Within DD-PBE0 on HSE06 geometries, Y substituting for Al paired with a native O interstitial in α-Al2O3 [No. 167] (charge -1, spin 1/2, about C1 symmetry, nucleus: O with 3 Al at 1.79 to 1.90 Å and 1 Y at 2.11 Å, 3.86 Å from the atom with the most spin) (remark: this charge is never the stable one) is found to have an isotropic hyperfine parameter a for ¹⁷O of -11.5 MHz, an anisotropic part b of the ¹⁷O hyperfine interaction (A∥ = a_iso + 2b) of -5.26 MHz, a quadrupolar coupling constant χ of oxygen-17 of 3.39 MHz and an integrated spin magnetization in the atom's Voronoi volume of 0.026 electrons. F substituting for O paired with La substituting for Zr in m-ZrO2 (charge +1, spin 1/2, on the O site with 3 Zr at a mean 2.09 Å, about C1 symmetry, nucleus: O with 2 Zr at 2.06 to 2.12 Å, 1 O at 2.10 Å and 1 La at 2.36 Å, with the most spin) was studied in HSE06 (remark: a lower, rearranged state exists), where its isotropic hyperfine parameter a for ¹⁷O equals -58.3 MHz, its anisotropic part b of the ¹⁷O hyperfine interaction (A∥ = a_iso + 2b) equals -79.9 MHz, its quadrupolar coupling constant χ of oxygen-17 equals -8.10 MHz, its asymmetry parameter η equals 0.28, its integrated spin magnetization in the atom's Voronoi volume equals 0.485 electrons and its PAW-sphere s spin population of the atom equals 0.010 electrons. W substituting for Hf in polar orthorhombic HfO2 [No. 29] (charge +1, spin 1/2, about C1 symmetry, nucleus: O with 1 W at 2.06 Å and 3 Hf at 2.16 to 2.30 Å, 2.06 Å from the atom with the most spin) was studied in r2SCAN on HSE06 geometries (remark: the electron may be partly the host's own; in a test radical the isotropic part was over 25% off the all-electron value), where its isotropic hyperfine parameter a for ¹⁷O equals -3.36 MHz and its anisotropic part b of the ¹⁷O hyperfine interaction (A∥ = a_iso + 2b) equals -4.72 MHz. Within HSE06, Al substituting for Zr paired with an O vacancy defect in HfZrO4 [No. 7] (polar orthorhombic phase, Hf and Zr in alternate (001) planes, charge 0, spin 1/2, on the O site with 2 Hf and 2 Zr at a mean 2.19 Å, about C1 symmetry, nucleus: O with 2 Hf at 2.14 to 2.23 Å and 2 Zr at 2.16 to 2.24 Å, 2.24 Å from the atom with the most spin) is found to have an isotropic hyperfine parameter a for ¹⁷O of -8.26 MHz, an anisotropic part b of the ¹⁷O hyperfine interaction (A∥ = a_iso + 2b) of -3.51 MHz, a quadrupolar coupling constant χ of oxygen-17 of -1.28 MHz, an asymmetry parameter η of 0.35, an integrated spin magnetization in the atom's Voronoi volume of 0.055 electrons and a PAW-sphere s spin population of the atom of 0.001 electrons. Within r2SCAN on HSE06 geometries, Ca substituting for Y paired with interstitial H in cubic Y2O3 [No. 206] (charge -1, spin 1/2, on the Y site with 6 O at a mean 2.28 Å, about C1 symmetry, nucleus: O with 1 H at 2.09 Å, 3 Y at 2.24 to 2.32 Å and 1 Ca at 2.38 Å, 2.09 Å from the atom with the most spin) (remark: this charge is never the stable one; in a test radical the isotropic part was over 25% off the all-electron value) is found to have an isotropic hyperfine parameter a for ¹⁷O of -56.1 MHz and an anisotropic part b of the ¹⁷O hyperfine interaction (A∥ = a_iso + 2b) of -33.4 MHz. Within DD-PBE0 on HSE06 geometries, Sc substituting for Mg in MgO [No. 225] (charge 0, spin 1/2, about D4h symmetry, nucleus: O with 6 Mg at 2.10 to 2.11 Å, 3.64 Å from the atom with the most spin, mean of 8 alike) is found to have an isotropic hyperfine parameter a for ¹⁷O of -0.09 MHz, an anisotropic part b of the ¹⁷O hyperfine interaction (A∥ = a_iso + 2b) of -0.25 MHz, a quadrupolar coupling constant χ of oxygen-17 of 0.04 MHz and an integrated spin magnetization in the atom's Voronoi volume of 0.001 electrons.